Computed values

compound; symmetry; functional; ΔE_f [eV atom⁻¹]; observed
AcMn4Sn2; #136; r2SCAN meta-GGA; -0.3; -
NaAlSi; #62; LAK; -0.1; -
pseudobrookite iron(III) titanate; -; r²SCAN+U; -2.3; formation enthalpy = -1753.5 kJ/mol (pseudobrookite, 298 K)
Cs2MnI6; #225; r²SCAN+U; -1.0; -
TlFeCrF6; #119; PBE+U; -2.7; -
NOCl; Cm; HSE06+D3; 0.0; -
Li3Cr2O5; #12; r²SCAN+U; -2.3; -
RbBi2CuTeSe3; Cmcm; r²SCAN+rVV10; -0.5; -
FeSc2O4(OH); #160; r2SCAN meta-GGA; -2.7; -
Ac2BeSiO6; #225; r2SCAN meta-GGA; -3.2; -
NbVCl6; #162; r²SCAN+U+rVV10; -1.5; -
Ba3SrAl8O16; P312; r2SCAN meta-GGA; -3.3; -